DFT results

We ran r²SCAN on orthorhombic SnInSc [Cmcm] (remark: metallic, and in good metals electrons carry most of the heat) and found that its Pugh's ductility index (B/G) is 1.63, its longitudinal sound velocity is 4.32 km/s, its transverse sound velocity is 2.51 km/s, its average sound speed v$_{avg}$ is 2.78 km/s, its θ$_D$ is 290 K and its minimum lattice thermal conductivity κ$_{min}$ is 0.64 W m⁻¹ K⁻¹.